{"compound": "pristine TiN (100) facet", "system": "surface Ti atom (bonded to 5 N, and to C of the adsorbate; 0.1 Å below the adsorbate-free surface's top heavy atom) beside intact adsorbed CF2, coverage 0.86 per nm²", "method": "RPBE ΔSCF on r²SCAN+rVV10 geometries", "remark": "its lab check passed, but had no case like this; its calibration, in a metal, may not carry over", "core-level Ti 2p3/2 binding energy (from the Fermi level, calibrated to one measured line) [eV]": 454.82}